DFT results

RbKCa2P2 (P4mm, No. 99), on the lattice of RbKCa2As2; HSE06; calculated Eg^dir: 2.228 eV